Calculated properties

* cubic RuRh3 (Pm-3m): DFT (r2SCAN) volume per atom 14 Å³/atom
* orthorhombic Ti8Al5Ga (Immm): hybrid DFT (HSE06) volume per atom 16 Å³/atom
* hexagonal NbPtCu (P-6m2): MACE-MPA-0 (machine-learned potential) volume per atom 15 Å³/atom
* monoclinic Lu2Cu2Co2As3P (C2): DFT (PBEsol) volume per atom 15 Å³/atom
* LaPtPdAl2 (P4/nmm): DFT (PBEsol) volume per atom 19 Å³/atom
* orthorhombic Cd3Zn2S3Se2 (Imm2): hybrid DFT (HSE06) volume per atom 24 Å³/atom
* tetragonal BaRuP (P4/nmm): PET-OMat-S (machine-learned potential) volume per atom 28 Å³/atom
* monoclinic Cd2Zn2Hg2S3Se3 (Cm): AM05 volume per atom 25 Å³/atom